Simulation summary

- H_i point defect near the interface of a-Al2O3 on a-In3GaZn2O8, z = 3.6 Å into a-In3GaZn2O8 (z = 0 at interface 2), nearest bonded atoms 1 O at q = +1, 1 In and 1 Zn at q = -1: HISS (remark: one site in one model; one charge is only metastable; the glass itself may hold the carrier; the same calculation in HSE06 missed its lab check) Fermi level above the amorphous In3GaZn2O8 VBM at which charge states +1 and -1 have equal formation energy 3.44 eV
- near-interfacial V_O in an amorphous HfO2/In3GaZn2O8 bilayer, both layers amorphous, z = 6.6 Å into a-In3GaZn2O8 (z = 0 at interface 2), bonding neighbors: 1 Ga, 1 In, 1 Zn: r2SCAN meta-GGA (remark: one site in one model; the glass itself may hold the carrier; the defect moves or rebonds away from this site; a nearby site is lower; a lower state of another sort isn't counted; not converged with the cell's size; a lower structure may be missing; the same calculation in HSE06 missed its lab check) Fermi level above the amorphous In3GaZn2O8 VBM at which charge states +2 and 0 have equal formation energy 0.76 eV